Computed values

We ran r2SCAN on the polar Pca2₁ phase of ZrO2 with 12.5 cat.% Sc and 6.25 cat.% Mo (fully relaxed, one Zr26Sc4Mo2O64 SQS, uniform shift-across (SA) switching path through Pbcm, O passing through the cation planes) (remark: the same calculation in r2SCAN+rVV10 missed its lab check; real films switch at far lower fields) and found that its theoretical intrinsic coercivity from the steepest slope of the polarization-reversal path, forward is 15.6 MV/cm and its intrinsic coercive field from max. dE/dP along the path, backward switching is 15.7 MV/cm.
We ran r2SCAN on a complex of Zn replacing Ga and the Li interstitial in monoclinic Ga2O3 (0 charge state, on the gallium site with 6 oxygen neighbors between 1.94 and 2.07 Å) (remark: such values missed their lab check) and found that its initial-state O 1s core-level binding energy shift relative to the pristine crystal for an atom 4.2 Å from the defect center is 0.06 eV.
When P replacing O in corundum (Al2O3) (charge state +1, C1 symmetry) is calculated with r2SCAN, the P–O bond length at the defect is 1.847 Å and the total spin magnetic moment is 0 μB.
We ran LAK on r²SCAN geometries on a hydroxyl's H at interstitial H (charge -1; with two electrons trapped on metals) in amorphous In-Ga-Zn-O (In:Ga:Zn = 2:1:1) (remark: such values missed their lab check, which had only other elements; a learned potential made the glass; most sites may ionize in a larger cell; some sites aren't minima in HSE06; most sites include a lasting rearrangement of the glass; most sites are probably less stable than at charge +1) and found that its ²H nuclear quadrupole coupling constant C_Q (mean absolute value, 33 sites) is 0.237 MHz, its minimum magnitude of the ²H quadrupolar coupling constant C_Q over 33 sites is 0.088 MHz, its ²H quadrupole coupling e²qQ/h (C_Q), largest magnitude among 33 sites is 0.301 MHz, its site-to-site variation in the absolute ²H quadrupole coupling constant C_Q (1σ, 33 sites) is 0.050 MHz and its ²H quadrupole coupling e²qQ/h (C_Q), average magnitude over the 6 sites with the H-bearing O bonded to 2 In and 1 Zn is 0.253 MHz.